{"compound": "ordered InP0.75As0.25 (11-20)", "space_group": "P3m1", "system": "t_film = 10.5 Å", "method": "r2SCAN+D3(BJ)-ATM", "γ_surf [J/m2]": 0.71}